RhIn2 [I4/mcm], neutral B interstitial, 24-atom cell / r²SCAN / largest displacement of a host atom: 0.740 Å
W3RhB3 [Cmcm], neutral B interstitial, 42-atom cell / r²SCAN / largest displacement of a host atom: 0.550 Å
Ba3Sc2NbO9 [P-3m1], neutral H interstitial, 30-atom cell / PBEsol / largest displacement of a host atom: 0.325 Å
filled skutterudite Co4SnSb12, neutral Sb monovacancy (VSb), 34-atom cell / r²SCAN / largest displacement of a host atom: 3.325 Å
hexagonal TaSnSe2 [#194], neutral B in an interstitial position (B_{i}), 32-atom cell / r²SCAN (remark: doubtful: the cells may differ in a second way, such as a distortion that only some of them made, so their differences needn't come from the stated change) / largest displacement of a host atom: 1.258 Å
Cs2NaAsBr6 [Fm-3m], neutral Cu interstitial, 30-atom cell / PBEsol / largest displacement of a host atom: 1.152 Å
Ba3OS2 [P-3m1], neutral O interstitial, 24-atom cell / r²SCAN / largest displacement of a host atom: 0.170 Å
tetragonal Ca4BiTe2I [#139], neutral H in an interstitial position (H_{i}), 32-atom cell / PBEsol / largest displacement of a host atom: 0.252 Å
monoclinic NbSnPt2S8 [#12], neutral interstitial Sn (Sn_{i}), 24-atom cell / r2SCAN+rVV10 / largest displacement of a host atom: 0.568 Å
orthorhombic Pt2B [#70], neutral interstitial Pt (Pt_{i}), 24-atom cell / r²SCAN / largest displacement of a host atom: 1.762 Å
Rb2Mn3S4 [C2/m], neutral Mn interstitial, 36-atom cell / PBEsol (remark: not the ground state) / largest displacement of a host atom: 0.283 Å
monoclinic Sn2Ge7C3 [#8], neutral Ge monovacancy (VGe) (site 2 of 7), 48-atom cell / r²SCAN / largest displacement of a host atom: 0.456 Å
wurtzite boron phosphide [#186], neutral interstitial P (P_{i}), 36-atom cell / r²SCAN / largest displacement of a host atom: 1.081 Å
tetragonal PtPd8 [#139], neutral B in an interstitial position (B_{i}), 27-atom cell / r²SCAN / largest displacement of a host atom: 0.096 Å
monoclinic Sb3O4Cl [#13], neutral H in an interstitial position (H_{i}), 32-atom cell / r²SCAN / largest displacement of a host atom: 0.775 Å
tetragonal MnTi2O4 [#141], neutral H in an interstitial position (H_{i}), 28-atom cell / PBEsol / largest displacement of a host atom: 0.237 Å